Calculations on thermal (plasma-free) ALD of Co on Co(0001), Co(CH2CHCH2)(CO)3 + H2O2 chemistry (doses: 10 Pa for 2 s then 100 Pa for 10 s, with 5 s purges) with a mean-field microkinetic model on RPBE//rev-vdW-DF2 (worse than guessing on published processes) (remark: this model missed its lab check; the model has no sink for the precursor's carbon, so any that stays limits growth; no sign that the precursor is stable; saturation is unsure, as dense layers rebuild the surface) yield an ALD process window, max. temperature (50–400 °C scanned) of 400 °C.